{"formula": "CuSi2P3", "sg": "Imm2", "xc": "r²SCAN", "lattice constant a [Å]": 3.680, "lattice constant b [Å]": 11.02, "lattice constant c [Å]": 5.266, "density [g/cm³]": 3.306, "mean distance to the nearest neighbour [Å]": 2.234, "shortest distance from Cu to its first shell of neighbours [Å]": 2.258}
{"formula": "rhombohedral Ca3SiO5", "sg": "R3m", "case": "-2.4% biaxial strain in the (10-10) plane", "xc": "HSE06", "calculated band gap [eV]": 4.8}
{"formula": "GdCuO2", "sg": "No. 194", "case": "external pressure of 1.5 GPa", "xc": "PBEsol", "remark": "without LO-TO splitting", "highest zone-center phonon frequency [cm⁻¹]": 731}
{"formula": "ordered Hg0.75Zn0.25S0.5Se0.5", "sg": "No. 35", "xc": "Stillinger-Weber (force field)", "bulk modulus [GPa]": 64}
{"formula": "Sc2InAlN4", "sg": "R-3m", "case": "+0.75% biaxial strain in the (0001) plane", "xc": "PBEsol", "energy relative to the unstrained cell [meV/atom]": 1.721, "mean in-plane stress, positive in tension [GPa]": 3.581}
{"formula": "CsYS2O8", "sg": "P-3m1", "xc": "r2SCAN+D3(BJ)-ATM", "remark": "without LO-TO splitting", "highest zone-center phonon frequency [cm⁻¹]": 1290}
{"formula": "Sr2CoIrIn4", "sg": "No. 38", "xc": "r2SCAN+rVV10", "density of states within about 0.4 eV of the Fermi level [states/eV per atom]": 0.678, "energy of mixing from SrIrIn2 and SrCoIn2 in the Cmcm structure [meV/atom]": 5.237}
{"formula": "LiZnSb", "sg": "No. 216", "xc": "LDA", "calculated band gap [eV]": 0.8}
{"formula": "ZnIn2SiN4", "sg": "No. 121", "xc": "HSE06", "lowest optical phonon at the zone centre (negative if imaginary) [cm⁻¹]": 148.2}
{"formula": "SiSn", "sg": "P63mc", "xc": "PBEsol", "remark": "without LO-TO splitting", "highest zone-center phonon frequency [cm⁻¹]": 347}
{"formula": "CaCuGeSi2", "sg": "No. 107", "xc": "PBEsol", "volume [Å³ per atom]": 17}
{"formula": "SrPbS2", "sg": "No. 166", "xc": "PBEsol", "volume [Å³ per atom]": 26}
{"formula": "Fe3Zn", "sg": "No. 123", "xc": "HSE06", "volume [Å³ per atom]": 13}
{"formula": "ordered Ga0.5In0.5S", "sg": "No. 160", "xc": "HSE06", "calculated band gap [eV]": 1.2}
{"formula": "CdZn2HgSeTe3", "sg": "Cm", "case": "+2% biaxial strain in the (001) plane", "xc": "sX-LDA", "calculated smallest direct gap [eV]": 0.920}
{"formula": "GaN", "case": "uniaxial [1-100] strain of -2.4%", "xc": "PBEsol on HSE06 bands with spin–orbit coupling", "electron mobility at 300 K (mean over directions) [cm²/(V s)]": 1754, "electron mobility at 300 K (along the stress) [cm²/(V s)]": 1725, "electron mobility at 300 K (across the stress, on average) [cm²/(V s)]": 1769, "hole mobility at 300 K (mean over directions) [cm²/(V s)]": 141.5, "hole mobility at 300 K (along the stress) [cm²/(V s)]": 299.6, "hole mobility at 300 K (across the stress, on average) [cm²/(V s)]": 62.40, "experimental value": "unstrained GaN (P63mc): electron mobility = 1000 cm²/(V s) (bulk); unstrained GaN (wurtzite, P63mc): hole mobility = 30 cm²/(V s)"}